First-principles data

According to HSE06-D3(BJ)//r²SCAN+rVV10 with a CCSD(T) cluster correction, the etch step (*Si)3SiF + MeOH(g) → (*Si)3Si(OCH3) + HF(g) (MeOH replacing F) on Si(111), with one F on each top Si atom (1.15 nm² cell) (remark: not checked against measurements) has an adsorption energy ΔE_ads of the unreacted species (more negative = more strongly bound) of -0.30 eV, an overall reaction energy (isolated reactants to isolated products) of 0.04 eV, an energy of the adsorbed products relative to the separated reactants of -0.07 eV and a desorption energy E_des of the volatile product of 0.11 eV.